Relaxed structures from a DFT study of Ge at the Σ11 (113)[1-10] symmetric tilt grain boundary in fcc Cu

They can include metastable forms and reference structures, such as a clean host or a free molecule. Learned potentials proposed many of the starting structures, and made any amorphous part.

A slab (Cu175Ge), relaxed in r2SCAN with the first 24 atoms held:
176
Lattice="5.0567 -8.3857 0 5.0567 8.3857 0 0 0 35.59" pbc="T T F"
Cu 3.157 -3.975 16.061
Cu 5.686 -3.975 16.061
Cu 1.893 0.218 16.061
Cu 4.422 0.218 16.061
Cu 6.95 0.218 16.061
Cu 9.479 0.218 16.061
Cu 3.157 4.411 16.061
Cu 5.686 4.411 16.061
Cu 5.686 -6.247 17.254
Cu 1.893 -2.054 17.254
Cu 4.422 -2.054 17.254
Cu 6.95 -2.054 17.254
Cu 3.158 2.139 17.254
Cu 5.686 2.139 17.254
Cu 8.214 2.139 17.254
Cu 4.422 6.332 17.254
Cu 3.157 -3.977 18.452
Cu 5.686 -3.977 18.452
Cu 1.893 0.216 18.452
Cu 4.422 0.216 18.452
Cu 6.95 0.216 18.452
Cu 9.479 0.216 18.452
Cu 3.157 4.409 18.452
Cu 5.686 4.409 18.452
Ge 6.979 -4.332 6.387
Cu 4.473 -4.387 6.487
Cu 0.654 -0.179 6.512
Cu 3.187 -0.18 6.512
Cu 5.715 -0.163 6.507
Cu 8.24 -0.163 6.508
Cu 4.427 4 6.49
Cu 6.977 4.011 6.503
Cu 3.187 -2.475 7.428
Cu 5.712 -2.45 7.416
Cu 8.243 -2.449 7.417
Cu 6.976 1.74 7.43
Cu 1.919 1.756 7.389
Cu 5.713 5.912 7.429
Cu 4.439 -6.667 7.45
Cu 4.457 1.72 7.451
Cu 3.19 -4.77 8.553
Cu 5.716 -4.777 8.587
Cu 1.918 -0.579 8.556
Cu 4.446 -0.585 8.562
Cu 6.976 -0.569 8.563
Cu 9.505 -0.585 8.561
Cu 3.177 3.608 8.587
Cu 5.704 3.616 8.554
Cu 5.712 -7.047 9.624
Cu 1.917 -2.846 9.625
Cu 4.442 -2.848 9.62
Cu 6.972 -2.849 9.608
Cu 3.176 1.339 9.625
Cu 5.708 1.348 9.63
Cu 8.237 1.348 9.628
Cu 4.447 5.537 9.619
Cu 4.437 -5.133 10.717
Cu 6.968 -5.14 10.733
Cu 0.649 -0.942 10.711
Cu 3.176 -0.94 10.712
Cu 5.706 -0.941 10.71
Cu 8.233 -0.942 10.709
Cu 4.442 3.253 10.717
Cu 6.968 3.258 10.705
Cu 3.173 -3.224 11.781
Cu 5.703 -3.224 11.774
Cu 1.907 0.966 11.786
Cu 4.436 0.968 11.781
Cu 6.964 0.97 11.781
Cu 9.491 0.968 11.782
Cu 3.169 5.161 11.773
Cu 5.698 5.161 11.781
Cu 5.693 -5.518 12.879
Cu 1.905 -1.323 12.872
Cu 4.433 -1.323 12.872
Cu 6.961 -1.322 12.873
Cu 3.17 2.868 12.879
Cu 5.698 2.871 12.874
Cu 8.221 2.871 12.874
Cu 4.432 7.064 12.872
Cu 4.431 -3.605 13.924
Cu 6.956 -3.605 13.926
Cu 0.635 0.587 13.929
Cu 3.164 0.588 13.93
Cu 5.693 0.589 13.928
Cu 8.22 0.588 13.928
Cu 4.426 4.782 13.924
Cu 6.957 4.782 13.926
Cu 4.425 -5.893 15.049
Cu 3.161 -1.7 15.047
Cu 5.69 -1.7 15.047
Cu 8.219 -1.7 15.046
Cu 1.897 2.493 15.048
Cu 4.426 2.494 15.049
Cu 6.954 2.494 15.048
Cu 5.69 6.685 15.046
Cu 4.425 -5.894 19.461
Cu 3.16 -1.701 19.462
Cu 5.689 -1.702 19.46
Cu 8.218 -1.702 19.459
Cu 1.897 2.491 19.459
Cu 4.425 2.492 19.46
Cu 6.954 2.491 19.462
Cu 5.689 6.684 19.462
Cu 4.429 -3.605 20.586
Cu 6.957 -3.605 20.587
Cu 0.637 0.588 20.587
Cu 3.165 0.588 20.587
Cu 5.693 0.588 20.586
Cu 8.222 0.588 20.586
Cu 4.429 4.781 20.587
Cu 6.957 4.781 20.587
Cu 5.697 -5.516 21.632
Cu 1.903 -1.323 21.635
Cu 4.432 -1.323 21.633
Cu 6.961 -1.323 21.633
Cu 3.167 2.87 21.632
Cu 5.696 2.87 21.634
Cu 8.225 2.869 21.634
Cu 4.432 7.062 21.633
Cu 3.171 -3.225 22.734
Cu 5.699 -3.225 22.734
Cu 1.907 0.968 22.734
Cu 4.436 0.968 22.733
Cu 6.964 0.968 22.733
Cu 9.492 0.968 22.733
Cu 3.171 5.161 22.733
Cu 5.699 5.161 22.733
Cu 4.441 -5.133 23.796
Cu 6.968 -5.133 23.796
Cu 0.647 -0.94 23.797
Cu 3.176 -0.94 23.796
Cu 5.704 -0.94 23.796
Cu 8.232 -0.94 23.796
Cu 4.439 3.253 23.796
Cu 6.968 3.253 23.796
Cu 5.709 -7.041 24.885
Cu 1.916 -2.847 24.886
Cu 4.445 -2.848 24.886
Cu 6.973 -2.847 24.886
Cu 3.18 1.345 24.885
Cu 5.709 1.345 24.885
Cu 8.237 1.345 24.885
Cu 4.444 5.538 24.885
Cu 3.185 -4.76 25.959
Cu 5.713 -4.759 25.96
Cu 1.92 -0.567 25.96
Cu 4.449 -0.567 25.96
Cu 6.977 -0.567 25.96
Cu 9.505 -0.567 25.961
Cu 3.184 3.626 25.96
Cu 5.712 3.626 25.959
Cu 4.451 -6.684 27.031
Cu 3.187 -2.491 27.032
Cu 5.715 -2.491 27.032
Cu 8.244 -2.491 27.031
Cu 1.923 1.702 27.031
Cu 4.451 1.702 27.032
Cu 6.979 1.702 27.031
Cu 5.715 5.895 27.031
Cu 4.454 -4.372 28.154
Cu 6.982 -4.372 28.156
Cu 0.661 -0.179 28.155
Cu 3.19 -0.18 28.155
Cu 5.718 -0.179 28.155
Cu 8.246 -0.179 28.155
Cu 4.453 4.013 28.154
Cu 6.982 4.013 28.153
Cu 5.718 -6.277 29.082
Cu 1.925 -2.084 29.082
Cu 4.454 -2.084 29.083
Cu 6.982 -2.084 29.082
Cu 3.189 2.108 29.083
Cu 5.717 2.109 29.083
Cu 8.246 2.109 29.082
Cu 4.453 6.301 29.082

A slab (Cu176Ge), relaxed in r2SCAN with the first 24 atoms held:
177
Lattice="5.0567 -8.3857 0 5.0567 8.3857 0 0 0 35.59" pbc="T T F"
Cu 3.157 -3.975 16.061
Cu 5.686 -3.975 16.061
Cu 1.893 0.218 16.061
Cu 4.422 0.218 16.061
Cu 6.95 0.218 16.061
Cu 9.479 0.218 16.061
Cu 3.157 4.411 16.061
Cu 5.686 4.411 16.061
Cu 5.686 -6.247 17.254
Cu 1.893 -2.054 17.254
Cu 4.422 -2.054 17.254
Cu 6.95 -2.054 17.254
Cu 3.158 2.139 17.254
Cu 5.686 2.139 17.254
Cu 8.214 2.139 17.254
Cu 4.422 6.332 17.254
Cu 3.157 -3.977 18.452
Cu 5.686 -3.977 18.452
Cu 1.893 0.216 18.452
Cu 4.422 0.216 18.452
Cu 6.95 0.216 18.452
Cu 9.479 0.216 18.452
Cu 3.157 4.409 18.452
Cu 5.686 4.409 18.452
Ge 5.719 -6.243 5.481
Cu 4.44 -4.389 6.445
Cu 6.99 -4.387 6.446
Cu 3.192 -0.183 6.489
Cu 5.714 -0.187 6.502
Cu 8.236 -0.186 6.489
Cu 0.658 -0.119 6.455
Cu 4.456 4.024 6.504
Cu 6.972 4.023 6.503
Cu 3.192 -2.466 7.419
Cu 5.714 -2.473 7.424
Cu 8.235 -2.466 7.423
Cu 4.471 1.73 7.442
Cu 6.955 1.728 7.443
Cu 5.713 5.951 7.401
Cu 4.378 -6.672 7.491
Cu 1.992 1.715 7.495
Cu 3.18 -4.758 8.556
Cu 5.71 -4.771 8.562
Cu 1.913 -0.591 8.558
Cu 4.44 -0.578 8.554
Cu 6.982 -0.578 8.554
Cu 9.508 -0.592 8.557
Cu 3.185 3.628 8.557
Cu 5.712 3.619 8.56
Cu 5.707 -7.047 9.624
Cu 1.912 -2.849 9.621
Cu 4.444 -2.849 9.612
Cu 6.972 -2.849 9.612
Cu 3.192 1.341 9.646
Cu 5.708 1.343 9.637
Cu 8.224 1.341 9.645
Cu 4.447 5.536 9.621
Cu 4.439 -5.134 10.71
Cu 6.968 -5.133 10.71
Cu 0.647 -0.942 10.715
Cu 3.177 -0.944 10.711
Cu 5.704 -0.939 10.704
Cu 8.231 -0.943 10.711
Cu 4.44 3.256 10.711
Cu 6.967 3.255 10.711
Cu 3.172 -3.222 11.777
Cu 5.699 -3.225 11.774
Cu 1.905 0.968 11.782
Cu 4.439 0.968 11.795
Cu 6.959 0.967 11.794
Cu 9.492 0.967 11.782
Cu 3.169 5.163 11.778
Cu 5.699 5.164 11.781
Cu 5.695 -5.515 12.874
Cu 1.903 -1.322 12.875
Cu 4.434 -1.323 12.871
Cu 6.957 -1.323 12.871
Cu 3.167 2.873 12.872
Cu 5.695 2.874 12.872
Cu 8.224 2.872 12.871
Cu 4.431 7.063 12.875
Cu 4.429 -3.605 13.925
Cu 6.955 -3.604 13.925
Cu 0.635 0.589 13.93
Cu 3.162 0.59 13.927
Cu 5.692 0.587 13.935
Cu 8.222 0.588 13.926
Cu 4.427 4.783 13.928
Cu 6.957 4.782 13.928
Cu 4.425 -5.893 15.049
Cu 3.163 -1.699 15.046
Cu 5.689 -1.701 15.047
Cu 8.217 -1.7 15.045
Cu 1.898 2.494 15.049
Cu 4.426 2.494 15.045
Cu 6.954 2.493 15.045
Cu 5.689 6.685 15.049
Cu 4.425 -5.894 19.461
Cu 3.162 -1.701 19.461
Cu 5.69 -1.702 19.462
Cu 8.217 -1.701 19.46
Cu 1.897 2.491 19.46
Cu 4.426 2.491 19.462
Cu 6.953 2.492 19.462
Cu 5.689 6.684 19.46
Cu 4.429 -3.605 20.587
Cu 6.958 -3.605 20.587
Cu 0.636 0.588 20.586
Cu 3.165 0.589 20.587
Cu 5.694 0.588 20.585
Cu 8.223 0.588 20.586
Cu 4.429 4.781 20.586
Cu 6.958 4.781 20.586
Cu 5.697 -5.516 21.634
Cu 1.904 -1.323 21.633
Cu 4.433 -1.323 21.634
Cu 6.961 -1.323 21.634
Cu 3.168 2.87 21.634
Cu 5.697 2.87 21.636
Cu 8.225 2.869 21.634
Cu 4.432 7.062 21.633
Cu 3.172 -3.225 22.734
Cu 5.7 -3.225 22.733
Cu 1.907 0.968 22.733
Cu 4.436 0.968 22.732
Cu 6.965 0.968 22.732
Cu 9.493 0.968 22.733
Cu 3.171 5.161 22.733
Cu 5.7 5.161 22.732
Cu 4.44 -5.133 23.796
Cu 6.969 -5.132 23.796
Cu 0.648 -0.939 23.796
Cu 3.176 -0.939 23.796
Cu 5.705 -0.939 23.797
Cu 8.233 -0.939 23.796
Cu 4.44 3.254 23.797
Cu 6.969 3.254 23.797
Cu 5.709 -7.04 24.887
Cu 1.917 -2.847 24.885
Cu 4.445 -2.847 24.885
Cu 6.974 -2.847 24.885
Cu 3.181 1.346 24.884
Cu 5.71 1.345 24.885
Cu 8.238 1.346 24.884
Cu 4.445 5.539 24.885
Cu 3.185 -4.759 25.961
Cu 5.713 -4.759 25.96
Cu 1.921 -0.566 25.96
Cu 4.449 -0.566 25.96
Cu 6.978 -0.566 25.96
Cu 9.506 -0.566 25.96
Cu 3.184 3.627 25.961
Cu 5.713 3.627 25.96
Cu 4.452 -6.683 27.031
Cu 3.188 -2.49 27.032
Cu 5.716 -2.49 27.031
Cu 8.245 -2.49 27.031
Cu 1.924 1.703 27.031
Cu 4.452 1.702 27.031
Cu 6.981 1.702 27.031
Cu 5.716 5.895 27.032
Cu 4.455 -4.372 28.155
Cu 6.982 -4.372 28.155
Cu 0.662 -0.179 28.155
Cu 3.19 -0.179 28.155
Cu 5.718 -0.179 28.154
Cu 8.247 -0.179 28.155
Cu 4.454 4.014 28.155
Cu 6.983 4.014 28.155
Cu 5.718 -6.277 29.082
Cu 1.926 -2.084 29.083
Cu 4.454 -2.084 29.083
Cu 6.982 -2.084 29.082
Cu 3.189 2.109 29.082
Cu 5.718 2.109 29.081
Cu 8.247 2.109 29.082
Cu 4.454 6.302 29.082

A slab (Cu175Ge), relaxed in r2SCAN with the first 24 atoms held:
176
Lattice="5.0567 -8.3857 0 5.0567 8.3857 0 0 0 35.59" pbc="T T F"
Cu 3.157 -3.975 16.061
Cu 5.686 -3.975 16.061
Cu 1.893 0.218 16.061
Cu 4.422 0.218 16.061
Cu 6.95 0.218 16.061
Cu 9.479 0.218 16.061
Cu 3.157 4.411 16.061
Cu 5.686 4.411 16.061
Cu 5.686 -6.247 17.254
Cu 1.893 -2.054 17.254
Cu 4.422 -2.054 17.254
Cu 6.95 -2.054 17.254
Cu 3.158 2.139 17.254
Cu 5.686 2.139 17.254
Cu 8.214 2.139 17.254
Cu 4.422 6.332 17.254
Cu 3.157 -3.977 18.452
Cu 5.686 -3.977 18.452
Cu 1.893 0.216 18.452
Cu 4.422 0.216 18.452
Cu 6.95 0.216 18.452
Cu 9.479 0.216 18.452
Cu 3.157 4.409 18.452
Cu 5.686 4.409 18.452
Cu 4.449 -4.37 6.507
Cu 6.977 -4.37 6.507
Cu 0.656 -0.178 6.507
Cu 3.185 -0.178 6.507
Cu 5.713 -0.177 6.507
Cu 8.241 -0.177 6.507
Cu 4.448 4.015 6.507
Cu 6.977 4.015 6.506
Cu 4.449 -6.658 7.432
Cu 3.185 -2.465 7.432
Cu 5.713 -2.465 7.432
Cu 8.242 -2.465 7.432
Cu 1.921 1.728 7.431
Cu 4.449 1.728 7.432
Cu 6.977 1.728 7.432
Cu 5.713 5.921 7.432
Cu 3.182 -4.776 8.559
Cu 5.711 -4.777 8.56
Cu 1.918 -0.584 8.56
Cu 4.447 -0.584 8.56
Cu 6.975 -0.584 8.56
Cu 9.503 -0.584 8.56
Cu 3.183 3.609 8.56
Cu 5.711 3.609 8.559
Cu 5.708 -7.044 9.624
Cu 1.915 -2.852 9.625
Cu 4.444 -2.851 9.625
Cu 6.972 -2.852 9.624
Cu 3.179 1.341 9.625
Cu 5.708 1.341 9.625
Cu 8.236 1.341 9.625
Cu 4.444 5.534 9.625
Cu 4.44 -5.135 10.709
Cu 6.969 -5.134 10.71
Cu 0.648 -0.942 10.71
Cu 3.176 -0.942 10.71
Cu 5.704 -0.942 10.71
Cu 8.233 -0.942 10.71
Cu 4.44 3.251 10.709
Cu 6.968 3.251 10.709
Cu 3.171 -3.225 11.783
Cu 5.699 -3.225 11.782
Cu 1.907 0.968 11.783
Cu 4.435 0.968 11.782
Cu 6.963 0.968 11.783
Cu 9.492 0.968 11.782
Cu 3.17 5.161 11.782
Cu 5.699 5.161 11.783
Cu 5.695 -5.515 12.87
Cu 1.902 -1.322 12.871
Cu 4.431 -1.322 12.871
Cu 6.959 -1.322 12.871
Cu 3.167 2.87 12.871
Cu 5.695 2.871 12.87
Cu 8.224 2.87 12.87
Cu 4.431 7.063 12.871
Cu 4.427 -3.605 13.929
Cu 6.955 -3.605 13.928
Cu 0.634 0.588 13.928
Cu 3.163 0.588 13.929
Cu 5.691 0.588 13.928
Cu 8.22 0.588 13.928
Cu 4.427 4.781 13.928
Cu 6.955 4.781 13.929
Cu 4.425 -5.893 15.046
Cu 3.161 -1.7 15.046
Cu 5.689 -1.7 15.046
Cu 8.218 -1.7 15.046
Cu 1.896 2.493 15.045
Cu 4.425 2.493 15.046
Cu 6.954 2.493 15.045
Cu 5.689 6.686 15.046
Cu 4.425 -5.894 19.461
Cu 3.163 -1.701 19.461
Cu 5.691 -1.7 19.46
Cu 8.217 -1.702 19.46
Cu 1.897 2.491 19.462
Cu 4.426 2.492 19.462
Cu 6.954 2.493 19.465
Cu 5.688 6.684 19.461
Cu 4.431 -3.605 20.587
Cu 6.959 -3.604 20.588
Cu 0.637 0.588 20.587
Cu 3.167 0.589 20.587
Cu 5.695 0.59 20.586
Cu 8.222 0.588 20.587
Cu 4.429 4.781 20.586
Cu 6.959 4.781 20.585
Cu 5.699 -5.516 21.637
Cu 1.906 -1.323 21.629
Cu 4.436 -1.324 21.633
Cu 6.963 -1.323 21.635
Cu 3.169 2.871 21.636
Cu 5.695 2.872 21.641
Cu 8.229 2.871 21.64
Cu 4.432 7.062 21.633
Cu 3.172 -3.226 22.729
Cu 5.701 -3.226 22.733
Cu 1.909 0.969 22.731
Cu 4.438 0.969 22.73
Cu 6.966 0.969 22.733
Cu 9.493 0.97 22.73
Cu 3.173 5.161 22.734
Cu 5.702 5.161 22.73
Cu 4.446 -5.128 23.811
Cu 6.969 -5.127 23.806
Cu 0.647 -0.94 23.79
Cu 3.177 -0.941 23.79
Cu 5.705 -0.937 23.797
Cu 8.233 -0.936 23.797
Cu 4.433 3.257 23.812
Cu 6.968 3.255 23.801
Cu 5.707 -7.038 24.879
Cu 1.915 -2.849 24.881
Cu 4.445 -2.847 24.884
Cu 6.973 -2.838 24.881
Cu 3.183 1.346 24.878
Cu 5.711 1.347 24.882
Cu 8.238 1.349 24.883
Cu 4.443 5.537 24.886
Cu 1.921 -0.579 25.946
Cu 3.19 -4.755 25.966
Cu 5.725 -4.757 25.992
Cu 4.447 -0.566 25.953
Cu 6.978 -0.557 25.967
Cu 9.508 -0.569 25.955
Cu 3.17 3.631 25.995
Cu 5.708 3.63 25.965
Cu 4.446 -6.69 27.026
Cu 3.186 -2.494 27.032
Cu 5.707 -2.474 27.03
Cu 8.251 -2.473 27.032
Cu 1.924 1.668 27.01
Cu 4.459 1.698 27.024
Cu 6.981 1.717 27.027
Cu 5.718 5.893 27.033
Cu 0.663 -0.192 28.145
Cu 3.186 -0.192 28.145
Cu 4.436 -4.368 28.181
Cu 5.716 -0.163 28.157
Cu 8.249 -0.163 28.156
Cu 4.468 4.02 28.181
Cu 6.981 4.012 28.165
Ge 6.979 -4.354 28.378
Cu 5.704 -6.317 29.089
Cu 1.926 -2.091 29.092
Cu 4.447 -2.062 29.096
Cu 6.984 -2.034 29.106
Cu 3.206 2.071 29.087
Cu 5.723 2.104 29.091
Cu 8.241 2.099 29.092
Cu 4.463 6.329 29.097
